Calculated properties

Mg4TeS3 (Cm) by hybrid DFT (HSE06) -> density ρ 2.651 g/cm^3, mean nearest-neighbour (NN) spacing 2.494 Å, unit-cell parameter a 15.17 Å, unit cell dimension b 4.169 Å, c lattice constant 7.190 Å, lattice angle β of the conventional cell 117.9 °
Zr4Si4Se3S (I4mm) by DFT (r2SCAN) -> density ρ 5.554 g/cm^3, mean nearest-neighbour (NN) spacing 2.656 Å, unit-cell parameter a 5.039 Å, c lattice constant 17.57 Å, average distance between S and its 5 nearest neighbours 2.844 Å, average distance between Se and its 5 nearest neighbours 2.868 Å
RbScSe2 (P-3m1) by DFT (r2SCAN) -> density ρ 4.289 g/cm^3, mean nearest-neighbour (NN) spacing 2.920 Å, unit-cell parameter a 4.004 Å, c lattice constant 8.042 Å, mean bond length between the Rb site and its 6 nearest neighbours 3.427 Å
Rb2ThPbSeS3 (Pm) by DFT (r2SCAN) -> density ρ 5.220 g/cm^3, mean nearest-neighbour (NN) spacing 2.973 Å, unit-cell parameter a 7.502 Å, unit cell dimension b 4.326 Å, c lattice constant 8.087 Å, lattice angle β of the conventional cell 107.8 °
Sn3Se3S2Te (P1) by r²SCAN+rVV10 -> density ρ 5.466 g/cm^3, mean nearest-neighbour (NN) spacing 2.654 Å, unit-cell parameter a 6.613 Å, unit cell dimension b 6.614 Å, c lattice constant 7.335 Å, mean bond length between the Sn site and its 6 nearest neighbours 2.707 Å
YAg4Al (F-43m) by DFT (r2SCAN) -> density ρ 7.819 g/cm^3, mean nearest-neighbour (NN) spacing 2.894 Å, unit-cell parameter a 7.747 Å, mean bond length between the Al site and its 16 nearest neighbours 3.247 Å
RbGaC2O6 (R-3) by DFT (r2SCAN) -> density ρ 3.601 g/cm^3, mean nearest-neighbour (NN) spacing 1.510 Å, unit-cell parameter a 4.761 Å, c lattice constant 19.39 Å, mean bond length between the Ga site and its 6 nearest neighbours 1.972 Å
SbB3N4 (P-4m2) by DFT (r2SCAN) -> density ρ 5.322 g/cm^3, mean nearest-neighbour (NN) spacing 1.677 Å, unit-cell parameter a 2.636 Å, c lattice constant 9.438 Å, mean bond length between the Sb site and its 4 nearest neighbours 2.477 Å
Sr2PdPtAs2 (Pc) by DFT (r2SCAN) -> density ρ 7.447 g/cm^3, mean nearest-neighbour (NN) spacing 2.748 Å, unit-cell parameter a 6.104 Å, unit cell dimension b 6.105 Å, c lattice constant 8.094 Å, lattice angle β of the conventional cell 112.1 °
LiBa2NTe (P4/mmm) by DFT (r2SCAN) -> density ρ 5.081 g/cm^3, mean nearest-neighbour (NN) spacing 2.708 Å, unit-cell parameter a 5.651 Å, c lattice constant 4.331 Å, mean bond length between the Ba site and its 2 nearest neighbours 2.825 Å
MgAg2ZrSe4 (I-42m) by DFT (r2SCAN) -> density ρ 4.899 g/cm^3, mean nearest-neighbour (NN) spacing 2.580 Å, unit-cell parameter a 6.031 Å, c lattice constant 12.06 Å, mean bond length between the Zr site and its 4 nearest neighbours 2.548 Å
Hf2PtPd (Cmmm) by DFT (r2SCAN) -> density ρ 15.16 g/cm^3, mean nearest-neighbour (NN) spacing 2.861 Å, unit-cell parameter a 6.566 Å, unit cell dimension b 6.567 Å, c lattice constant 3.345 Å, mean bond length between the Hf site and its 12 nearest neighbours 3.002 Å
K3Ag2AuF6 (C2/m) by DFT (r2SCAN) -> density ρ 4.224 g/cm^3, mean nearest-neighbour (NN) spacing 2.162 Å, unit cell dimension b 11.30 Å, c lattice constant 7.211 Å, lattice angle β of the conventional cell 107.7 °, mean bond length between the K site and its 6 nearest neighbours 2.591 Å
Pb2HgSeS2 (C2/c) by DFT-PBEsol -> density ρ 8.307 g/cm^3, mean nearest-neighbour (NN) spacing 2.735 Å, unit-cell parameter a 7.234 Å, c lattice constant 7.212 Å, lattice angle β of the conventional cell 112.3 °, mean bond length between the Hg site and its 6 nearest neighbours 2.860 Å
Sc3AuGa3Si2 (P-62m) by DFT (r2SCAN) -> density ρ 6.338 g/cm^3, mean nearest-neighbour (NN) spacing 2.631 Å, unit-cell parameter a 6.671 Å, c lattice constant 4.060 Å, mean bond length between the Au site and its 9 nearest neighbours 2.704 Å
Sc2AlHg (Fm-3m) by DFT (r2SCAN) -> density ρ 6.400 g/cm^3, mean nearest-neighbour (NN) spacing 2.991 Å, unit-cell parameter a 6.907 Å, mean bond length between the Hg site and its 8 nearest neighbours 2.991 Å